Simulation summary

rutile (TiO2), Ga–H complex (Ga(Ti)–H(i)), charge -1, spin 1/2, about C1 symmetry, nucleus: Ti with 6 O at 1.86 to 2.05 Å, 2.88 Å from the atom with the most spin by PBEsol on HSE06 geometries => net spin on the atom (in its Voronoi cell) 0.101 electrons
HfO2 in Pca21, C on O's site next to Zr on Hf's site, charge +1, spin 1/2, on the O site with 4 Hf at a mean 2.18 Å, about C1 symmetry, nucleus: C with 1 O at 1.43 Å, 3 Hf at 2.22 to 2.52 Å and 1 Zr at 2.25 Å, part of the defect and with the most spin by r²SCAN on HSE06 geometries (remark: the electron may be partly the host's own) => net spin on the atom (in its Voronoi cell) 0.640 electrons
4H-SiC, Ga–vacancy complex (Ga(Si)–V(C)), 4H polytype, charge 0, spin 1/2, on the hexagonal site of Si and the quasi-cubic site of C, about Cs symmetry, nucleus: Si with 3 C at 1.87 to 1.91 Å, 3.19 Å from the atom with the most spin, mean of 2 alike by HSE06 => net spin on the atom (in its Voronoi cell) 0.104 electrons, net s spin on the atom (in its PAW sphere) 0.010 electrons, net p spin on the atom (in its PAW sphere) 0.024 electrons, net d spin on the atom (in its PAW sphere) 0.009 electrons
diamond cubic Si, Sn–Co complex (Sn(Si)–Co(i)), charge +1, spin 1, about C2v symmetry, nucleus: Si with 4 Si at 2.35 to 2.36 Å, 4.48 Å from the atom with the most spin, mean of 2 alike by r²SCAN on HSE06 geometries => net spin on the atom (in its Voronoi cell) 0.007 electrons
ordered Hf0.5Zr0.5O2 in No. 7, Ga–H complex (Ga(Hf)–H(i)), polar orthorhombic phase, Hf and Zr in alternate (001) planes, charge -1, spin 1/2, about C1 symmetry, nucleus: Hf with 7 O at 2.05 to 2.25 Å, 3.39 Å from the atom with the most spin by DD-PBE0 on HSE06 geometries (remark: this charge is never the stable one) => net spin on the atom (in its Voronoi cell) 0.003 electrons
zircon-type HfSiO4, La–H complex (La(Hf)–H(i)), charge +1, spin 1/2, about C1 symmetry, nucleus: La with 8 O at 2.24 to 2.50 Å and 1 H at 2.64 Å, part of the defect, 4.79 Å from the atom with the most spin by DD-PBE0 on HSE06 geometries (remark: the defect's images may have set the spin's place) => net spin on the atom (in its Voronoi cell) 0.004 electrons
diamond-cubic Ge in Fd-3m, Hg on Ge's site, at the measured lattice, charge -1, spin 1/2, about Cs symmetry, nucleus: Ge with 3 Ge at 2.42 to 2.45 Å and 1 Hg at 2.51 Å, 4.1 Å from the atom with the most spin, mean of 2 alike by r²SCAN on HSE06 geometries (remark: probably depends on the cell's size; sensitive to the k-mesh) => net spin on the atom (in its Voronoi cell) 0.038 electrons
monoclinic ZrO2, Tc substitutional on Zr (Tc(Zr)), charge +1, spin 1, about C1 symmetry, nucleus: Zr with 7 O at 2.04 to 2.28 Å, 3.43 Å from the atom with the most spin by HSE06 => net spin on the atom (in its Voronoi cell) 0.004 electrons, net s spin on the atom (in its PAW sphere) 0.002 electrons, net p spin on the atom (in its PAW sphere) 0.001 electrons, net d spin on the atom (in its PAW sphere) 0.002 electrons